DFT results

Formula, System, Functional, Remark, Result
"amorphous Si3N4 with 4.3 NH2 and 4.3 NH per nm², carrying the product of Mo(cht)(CO)3 → Mo(cht)(CO)2* + CO", "reaction Mo(cht)(CO)2* + H2 → MoH(CO)2(cht·H)*, 1.16 nm² cell", rev-vdW-DF2//r2SCAN+rVV10, not checked against measurements; a lower path may exist; its edge-sharing tetrahedra may be unusually reactive; one patch of a glass that a learned potential made; the slab has a lower form, activation energy Ea referenced to the adsorbed state 1.20 eV; ETS relative to the separated reactants 1.12 eV
the gas-phase dissociation ZnH(hmds)⁻ → Zn(hmds)⁻ + H, hmds: bis(trimethylsilyl)amido, ωB97M-V//ωB97X-D3(BJ), not checked against measurements; the ion is at best metastable, dissociation energy D_0 1.67 eV
amorphous In-Ga-Zn oxide (In:Ga:Zn = 1:3:2), "H atom (neighbours Zn at 1.68 Å (which has 3 O), Ga at 1.73 Å (3 O); nearest O at 2.58 and 2.83 Å) at an O vacancy holding one H (charge 0; as H on metal; the missing O was bonded to 2 Ga and 1 Zn; nearest metals Ga at 1.6 Å, Ga at 1.9 Å, Zn at 2.2 Å, Ga at 3.2 Å and Ga at 3.3 Å)", LAK on r2SCAN geometries, not checked against measurements; a learned potential made the glass; this form is never the stable one in HSE06, A_iso(¹H) 223 MHz; ¹H HFCC (smallest-magnitude principal component) 218 MHz; middle eigenvalue of the ¹H hyperfine matrix (ordered by magnitude) 219 MHz; ¹H A-tensor principal value (largest by absolute value) 233 MHz
amorphous InGaZnO_x (In/Ga/Zn molar ratio 3/2/1), "In atom (neighbours O at 2.07, 2.13, 2.26 and 2.29 Å; nearest metal Zn at 2.93 Å; 1.61 Å from the defect) with the most spin in its sphere at an O vacancy (charge +1; the missing O was bonded to 3 In and 1 Ga; nearest metals In at 1.6 Å, Ga at 2.0 Å, In at 2.5 Å, In at 2.7 Å and Zn at 3.3 Å)", LAK on r2SCAN geometries, not checked against measurements; a learned potential made the glass; it may ionize in a larger cell; the isotropic part lacks core polarization; this form is never the stable one in HSE06, ¹¹⁵In isotropic hyperfine coupling constant 3031 MHz; weakest principal hyperfine coupling to the indium-115 nucleus 3000 MHz; ¹¹⁵In hyperfine coupling tensor principal component (intermediate in magnitude) 3003 MHz; ¹¹⁵In hyperfine coupling tensor principal component (largest in magnitude) 3090 MHz
"GaAs (110) surface, OH:Ga = 1:1 and H:As = 1:1 in the top layer, OH on Ga and H on As", "reaction O-H* + MoO2Cl2 → O-MoO2Cl* + HCl (first ligand exchange), 1.35 nm² cell", ωB97M-V//r2SCAN+rVV10, r2SCAN+rVV10 missed its lab check on barriers, "Ea (relative to the adsorbed state) 0.68 eV; ETS relative to separated reactants -0.55 eV; activation energy of the reverse reaction starting from the adsorbed products 0.17 eV; energetic span of the reaction path, desorption included (largest rise from any state to a later one) 0.73 eV"
amorphous SiO₂ film with Ru(0001) top and bottom electrodes and 1.1 × 10¹⁴ cm⁻² of extra oxygen, Ru atom (bonded to 1 F at 2.42 Å and 9 Ru at 2.57 to 2.77 Å; bonded to the added F; in the electrode's outer plane) at F on O's site (2.4 Å into the amorphous SiO2 from the electrode's outer plane) in a stack, LAK ΔSCF on r2SCAN geometries, atoms' shifts narrowly missed their lab check; one small model of the interface, "Ru 3d binding-energy shift from gaseous RuO₄ (Fermi-level reference for the solid, vacuum-level reference for the gas) -15.67 eV; Ru 3d core-level shift (CLS) referenced to the mean binding energy within the electrode in the absence of the defect -0.45 eV"
gas-phase dissociative electron attachment e⁻ + Sb(NMe2) → Sb + NMe2⁻, -, ωB97M-V//ωB97X-D3(BJ), not checked against measurements; a ground state's spin is unsure, reaction threshold energy from thermochemistry at 0 K 1.41 eV
reaction Si2H6* + Br* → SiH3SiH2* + HBr* on Si-terminated C54-TiSi2(111) precovered with 8.8 Br per nm², 1.36 nm² cell, RPBE//rev-vdW-DF2, "not checked against measurements; the surface itself rearranges; an adsorbed state may be short-lived; the layer rearranges into a higher form than its reference, and a lower one may exist; the layer has a lower arrangement that the search missed; the search may have missed a lower arrangement of the layer; may include a further rebuilding of the surface; the layer is metastable", reaction energy with each species adsorbed separately 1.49 eV